First-principles data

r²SCAN+rVV10 predicts that the etch step (*O)3Si(OH) + HF(g) → (*O)2SiF(OH) + *OH (HF breaking the Si-O back bond, with a neighbouring group of the surface as the proton's relay) on amorphous SiO2 with 4.1 OH per nm² (at a site where one Si atom starts bonded to O at 1.59, O at 1.61, O at 1.64, O at 1.65 Å, 1.45 nm² cell) (remark: one patch of a glass that a learned potential made; one site of one small amorphous model; the surface is metastable, as it has a lower form) has a Bader charge of the reacting Si atom at the transition state of 3.35 e and a Bader charge of the reacting F atom at the transition state of -0.87 e.